DFT results

Formula, Symmetry, System, Theory, Remark, Result, experimental value
indium gallium aluminum phosphide InGa₄Al₃P₈, R3m, -, PET-OMat-S (machine-learned potential), -, formation energy -0.5 eV per atom, -
AgGa2SbTe2, I-4m2, on the lattice of AgGa2AsTe2, PBEsol, -, lowest optical phonon at the zone centre (negative if imaginary) 20.37 cm⁻¹, -
C₅Si₃, Amm2, -, HSE06, without LO-TO splitting, highest zone-center phonon frequency 1018 cm⁻¹, -
Li₇O₂I₃, I4/mmm, -, WC, -, calculated smallest direct gap 4.217 eV, -
MgHg2Te3, Cmc21, -, HSE06, -, lattice constant a 13.82 Å; lattice constant b 7.983 Å; lattice constant c 7.573 Å; density 6.424 g/cm³; mean distance to the nearest neighbour 2.812 Å, -
zirconium molybdenum carbide Zr₂MoC, P-6m2, -, r2SCAN+SOC, -, volume 17 Å³ per atom, -
Mg₂Hg₄SeS₅, Cm, -, PBEsol, doubtful: it relaxed to a cell whose proportions differ from the given one's by over 8%, hole mass (harmonic mean over directions) 0.195 m_e; shear modulus (Hill average) 15.96 GPa; Young's modulus (Hill average) 43.80 GPa; highest zone-centre vibration of the computed cell 339.7 cm⁻¹; energy of mixing from MgHg2S3 and MgHg2Se3 in the Imm2 structure 7.361 meV/atom; Poisson's ratio (Hill average) 0.372, -
francium gallium telluride FrGaTe₂, P6₃/mmc, -, r2SCAN, -, formation energy -0.5 eV per atom, -
Li₂CdSiSe₂STe, Cm, "(001) biaxial strain, ε = +1.6%", r2SCAN, -, lattice constant a 8.352 Å; lattice constant b 8.302 Å; lattice constant c 6.971 Å; density 3.958 g/cm³; mean distance to the nearest neighbour 2.358 Å; shortest distance from Te to its first shell of neighbours 2.522 Å, -
TiNbZn2, P4/mmm, +2% uniaxial strain along [100], OFR2, -, volume 15 Å³ per atom, -
lead platinum oxide PbPtO₄, I4₁md, -, SevenNet-l3i5 (machine-learned potential), -, volume 13 Å³ per atom, -
filled β-cristobalite-type CsTaN₂, -, -, LDA, -, Poisson's ratio (Hill average) 0.373; longitudinal speed of sound in a polycrystal 4.875 km/s; transverse speed of sound in a polycrystal 2.193 km/s; elastic Debye temperature 265.1 K, -
ScPt₂Ga intermetallic, I4/mmm, -, PET-MAD-S 1.6 (machine-learned potential), -, lowest optical phonon at the zone centre (negative if imaginary) 86.23 cm⁻¹, -
Hf₂NbRh₆Zn₃ intermetallic, Immm, uniaxially strained by -2.25% along [010], r2SCAN, -, lowest optical phonon at the zone centre (negative if imaginary) 70.53 cm⁻¹, -
rubidium lithium cadmium fluoride RbLiCdF₆, P312, -, LDA+U, "doubtful: a missing or small moment may come from starting with too little spin, or none", density of states within about 0.2 eV of the Fermi level 1.052 states/eV per atom, -
B2 CsI, -, at p = 1 GPa, PET-OMAD-S (machine-learned potential), -, longitudinal speed of sound in a polycrystal 2.418 km/s; transverse speed of sound in a polycrystal 1.391 km/s; elastic Debye temperature 131.8 K, "CsI (CsCl structure, Pm-3m) at ambient pressure: longitudinal speed of sound 2.212 km/s (polycrystal, derived from elastic constants and density, VRH average), Debye temperature 126 K (298 K, from elastic constants, from room-temperature elastic constants); CsI (CsCl type, Pm-3m) at ambient pressure: transverse speed of sound 1.276 km/s (286 K, Hill average of single-crystal elastic constants, ultrasonic pulse)"